Computed values

| Formula | Space group | System | Theory | Remark | Result |
|---|---|---|---|---|---|
| cyclo[CCCH$_2$CH$_2$CH(O)CH](ads) on Ru(0001) | - | - | optB88-vdW//rev-vdW-DF2 | the same calculation in rev-vdW-DF2 missed its lab check | formation energy (gas-phase references: H$_2$O, CH$_4$, H$_2$) 5.48 eV |
| CHC adsorbate on the Ni/Si-terminated NiSi(111) slab with a pre-existing Si adlayer of 13.0 atoms nm⁻² | - | surface cell area 1.16 nm² | optB88-vdW//rev-vdW-DF2 | the same calculation in rev-vdW-DF2 missed its lab check on clean surfaces | formation energy referenced to gas-phase CH$_4$ and H$_2$ 2.91 eV; change in adsorption energy relative to the clean surface (positive = weaker binding) -0.11 eV |
| α-cristobalite SiO2(101) with 4.9 single silanols per nm² | - | etch step (*O)3Si(NH2) + H2O(g) → (*O)2Si(NH2)(OH) + *OH (H2O breaking the Si-O back bond), 1.63 nm² cell | HSE06-D3(BJ)//r²SCAN+rVV10 with a ωB97M-V cluster correction | r2SCAN+rVV10 missed its lab check on barriers | activation energy from the adsorbed state 1.61 eV; energy of the transition state with respect to the infinitely separated reactants 1.08 eV; ΔE‡_rev 0.53 eV |
| low-density a-InGaZnO$_4$ (ρ = 5.53 g/cm³) | - | O atom (bonded to 1 In, 1 Ga and 2 Zn; 3.44 Å from the defect) at an O vacancy holding two H (charge +2; as one H on metal and a hydroxyl; the missing O was bonded to 4 In; nearest metals In at 2.3 Å, In at 2.3 Å, In at 2.3 Å, In at 2.6 Å and Ga at 3.6 Å) | HSE06 on r²SCAN geometries | such values missed their lab check; a learned potential made the glass | C_Q (e²qQ/h) of ¹⁷O 2.98 MHz |
| H-covered AlN(0001)-2×2 with N adatoms | - | neutral P atom on N's site, 1.00 nm² supercell | r²SCAN+rVV10 | charges from the smooth valence density | Bader charge of the P atom (in an adatom's place) -0.99 e; Bader charge of the P atom (in the second atomic layer) -2.19 e; Bader charge of the P atom (in the fourth atomic layer) -2.26 e; Bader charge of the P atom (in the sixth atomic layer) -2.27 e |
| Si substituting for Co at the coincidence interface of B20 CoSi(001) with two sheets of graphene | - | substituting on the most compressed Co site, one antisite atom per 0.77 nm², matched at 4:15 surface cells, rotated by 15°, graphene strained by 0.8% and -3% | r²SCAN+rVV10 | not checked against measurements; an idealized interface, with no sites tried inside the graphene; may not be fully relaxed; the host has moments that may be an artifact; the interface was relaxed in a higher electronic state; the antisite atom relaxes over 1 Å off that site | E$_{seg}$ relative to a substitutional site in bulk CoSi (negative if bound) -1.88 eV |
| α-Al$_2$O$_3$ | R$\bar{3}$c | defect pair of a substitutional carbon impurity at the aluminum site and a substitutional nitrogen impurity at the oxygen site, charge -1, spin 1/2, about C1 symmetry, nucleus: Al with 5 O at 1.87 to 1.99 Å and 1 N at 2.01 Å, 2.87 Å from the atom with the most spin | r²SCAN on HSE06 geometries | this charge is never the stable one | net unpaired spin inside the atomic Voronoi polyhedron 0.013 electrons |
| a single Cu adatom on W(110) with Sn in a quarter of its top layer | - | - | PBEsol | not checked against measurements; the added element's arrangement is assumed | hopping diffusion barrier E$_{hop}$ along the lowest-barrier direction 0.818 eV |
| cubic In$_2$O$_3$ | - | defect pair of an oxygen vacancy defect and hydrogen in an interstitial position, N↑ − N↓ equivalent to 1 μB at q = +2 and 0 μB at q = +1, higher-lying local minimum at q = +1 | HISS | one charge is never the lowest (negative U); the pair isn't bound at some charges; the host also self-traps holes; from an extrapolated curve; such barriers missed their lab check, and real ones can be far lower | ΔE$_b$ for h⁺ capture (Marcus), initial charge state +1 2.26 eV |
| EtSH adsorbed on β-Si3N4(0001) with 6.0 NH2 and 6.0 NH per nm² | - | molecular adsorption, coverage 0.67 nm⁻² | r²SCAN+rVV10 | not checked against measurements | electronic adsorption energy ΔE$_{ads}$, exothermic negative -0.43 eV |
| C-type Dy$_2$O$_3$ | - | substitutional chlorine impurity at the oxygen site | r²SCAN | this charge state isn't settled | minimum Cl–Dy interatomic distance in charge state 0 2.53 angstrom; distance of the Cl atom from the lattice site, charge 0 0.34 angstrom |
| the reaction HCOOH* → CHOH* + O* on Mo(110) precovered with 6.2 O per nm² | - | 1.12 nm² cell | r²SCAN+rVV10//rev-vdW-DF2 | not checked against measurements; the layer rearranges into a higher form than its reference, and a lower one may exist | reaction energy with each species adsorbed separately -1.18 eV |
| gas-phase dissociative ionization e⁻ + MeSO3H → CH3SO2 + OH⁺ + 2 e⁻ | - | parent molecule: methanesulfonic acid | CCSD(T)//ωB97X-D3(BJ) | not checked against measurements | thermochemical onset at 0 K 16.72 eV |
| CH3C(N)NC adsorbed on Al/Co-terminated CoAl(110) | - | - | r²SCAN+rVV10//rev-vdW-DF2 | the same calculation in rev-vdW-DF2 missed its lab check; the energy of spin polarization is rev-vdW-DF2's; the program warned about an electronic state; the slab's lower magnetic state isn't used | formation energy (gas-phase references: CH$_4$, NH$_3$, H$_2$) 3.71 eV |
| amorphous 2:1:1 indium-gallium-zinc oxide | - | O atom (bonded to 2 In and 1 Ga at 1.84 to 2.17 Å), pristine, quenched model 1 | r²SCAN | such values missed their lab check; a learned potential made the glass | C_Q (e²qQ/h) of ¹⁷O 6.00 MHz; EFG asymmetry parameter η 0.56 |
| isolated system of one neutral fluorine atom and one neutral manganese atom | - | lowest-lying state found, measured from the free-atom dissociation limit | scalar-relativistic r²SCAN | not checked against measurements | pair interaction energy at an interatomic distance of 1.5 Å -3.233 eV |
| amorphous 1:2:1 indium-gallium-zinc oxide | - | Zn atom (with a share of the trapped electrons; neighbours O at 1.94, 1.96 and 2.12 Å; nearest metal In at 2.57 Å; 2.65 Å from the defect) at interstitial H (charge -1; as a hydroxyl; nearest metals Ga at 2.5 Å, Ga at 2.6 Å, Zn at 2.6 Å, In at 2.8 Å and Ga at 2.8 Å) | r²SCAN | such values missed their lab check; a learned potential made the glass; it may ionize in a larger cell; metals trap two of the electrons, and in HSE06 such forms are almost never as stable as charge +1; the sign means little, as η is near 1 | ⁶⁷Zn quadrupolar coupling constant C_Q -14.7 MHz; EFG asymmetry parameter η 0.76 |
| TiN(111) with a full layer of O in place of the next N layer, with adsorbed Mo(CO)₆ | - | associative (non-dissociative) adsorption at 1.08 nm⁻² | r²SCAN+rVV10 | an idealized termination | smallest interatomic distance between non-bonded adsorbate O and surface Ti atoms 3.49 angstrom |
| clean Si(001)-(2×1) surface | - | band of the Si-H stretch of SiH bonded to three Si (one mode per cell) at the reacting site after the step SiH4(g) → SiH3* + H* (at the two atoms of one dimer (bare Si and bare Si)), cell area 2.4 nm² | rev-vdW-DF2 | the product may have lower forms | harmonic normal-mode frequency 2077 cm⁻¹ |
| clean Al(111) slab | - | etch step ClF3(g) → Cl (on 1 Al) + 2 F (each on 1 Al) + F (on 2 Al) (ClF3 breaking its Cl-F bond), 1.10 nm² surface cell | r²SCAN+rVV10 | - | ZPE correction to the reaction energy (separated reactants → product) -0.02 eV |
| gas-phase reaction RhF$_6$ + HI → RhF$_5$I + HF | - | - | ωB97X-D3(BJ) | spin-contaminated; a ground state's spin is unsure | entropy of reaction at 298 K and 1 bar 22.1 J/(mol K); ΔZPE_rxn 3.4 kJ/mol |
| wz-Al$_{0.75}$Sc$_{0.25}$N:Ca,Hf with 8.33% Ca and 8.33% Hf as percentages of all cation sites | - | stress-free, Al$_{28}$Sc$_{12}$Hf$_4$Ca$_4$N$_{48}$ SQS supercell, one configuration | HSE06 | - | longitudinal bulk acoustic wave velocity along the c axis, open circuit 7.74 km/s |
| GaN | - | substitutional molybdenum impurity at the gallium site, net charge +3 e | r²SCAN | - | Mo-N bond length (4 nearest N atoms) 1.87 angstrom; harmonic molybdenum–nitrogen stretch constant for the 4 closest nitrogen atoms 19.1 eV/Å² |
| atomic O adlayer on Si-terminated NbSi$_2$(10$\bar{1}$2) | - | surface cell area 1.53 nm² | r²SCAN+rVV10//rev-vdW-DF2 | not checked against measurements; the surface itself rearranges; at best metastable in rev-vdW-DF2; may be far too high, as forms that rebuild the surface were set aside | average formation energy per adsorbate at a coverage of 21.5 nm⁻², relative to gas-phase O$_2$ -3.73 eV |
| single N atom inserted into amorphous Ti$_{42}$Si$_8$N$_{50}$ | - | in one cell, at the highest saddle of the easiest endless path, with nearby atoms Ti 1.94, Si 2.01, Ti 2.06 Å away, without zero-point energy | r²SCAN | not checked against measurements; exchange with the host's own atoms wasn't searched, and may be easier; for H in metallic glasses such barriers are mostly above the measured ones; a learned potential made the glass | E$_a$ for permeation from N$_2$(g) per atom 0.32 eV; diffusion activation energy 2.78 eV |
| AlHBr_ads → AlH_ads + Br_ads on aluminum-terminated Al$_3$Ti(110) | - | - | harmonic transition-state theory on optB88-vdW//rev-vdW-DF2 | the same calculation in rev-vdW-DF2 missed its lab check on barriers | log10(k$_f$/s⁻¹) at 200 °C 10.6; log10(k$_f$/s⁻¹) at 300 °C 11.1; log10(k$_f$/s⁻¹) at 400 °C 11.3; 300 °C reverse rate constant per site at unit coverages, log10(k/s⁻¹) 12.4 |
| gaseous RhCp2⁺ | - | singlet, cation of: bis(cyclopentadienyl)rhodium | ωB97X-D3(BJ) | - | r(Rh-C) (center to ligand) 2.167 angstrom; ∠(Cp_cent–Rh–Cp_cent) 180 deg |
| amorphous 3:1:2 indium-gallium-zinc oxide | - | In atom (bonded to 5 O at 2.07 to 2.28 Å), pristine, quenched model 1 | r²SCAN with semicore states | such values missed their lab check, which had only other elements; a learned potential made the glass | quadrupole coupling constant C_Q of ¹¹⁵In 101 MHz |
| AlAs | F-43m | Mn on Al's site at the antiphase boundary on (110), after sliding sideways from the ideal structure, charge -1 | r²SCAN | not checked against measurements; the reference site may not be converged | segregation energy at the site closest to the fault plane (negative = bound) 0.420 eV; E$_{seg}$ at the most stable site near the fault, negative for binding -0.092 eV |
| atomic F adsorbed on graphite(0001) | - | coverage 0.77 per nm² | r²SCAN+rVV10 | - | adsorbate net charge from Bader analysis -0.59 e; adsorbate-induced work function change 0.76 eV; absolute Hirshfeld spin moment of the adsorbate 0.00 μB |
| the reaction CH2C(N)CHO* + O* → CH2C(N)CO* + OH* on Cu(111) | - | - | r²SCAN+rVV10//rev-vdW-DF2 | the same calculation in rev-vdW-DF2 missed its lab check | E$_{act}$ vs. separately adsorbed reactants 1.40 eV |
| gas-phase protolysis Ni(CH2CHCH2)Cp + N2H4 → Ni(NH2NH)Cp + CH3CHCH2 | - | - | r²SCAN-D4//ωB97X-D3(BJ) | the same calculation in ωB97M-V missed its lab check on transition metals' reaction enthalpies | enthalpy change from reactants to products at 298 K 36.5 kJ/mol |